{"formula": "Ca₂SnGeTe₄", "sg": "Pm", "xc": "r2SCAN+rVV10", "formation energy [eV/atom]": -1.02}
{"formula": "MnFe₂Rh", "sg": "F4̄3m", "xc": "r2SCAN", "total magnetic moment per atom [μB per atom]": 2.58}
{"formula": "Ti₂NbO₃", "sg": "P6̄2m", "xc": "r2SCAN+U", "mass density [g/cc]": 5.97, "energy relative to the most stable decomposition products [meV atom⁻¹]": 183, "density of states at the Fermi level [per eV per atom]": 0.41}
{"formula": "MgZr4N6", "sg": "C2", "xc": "HSE06", "atomic volume [Å³ per atom]": 12.7}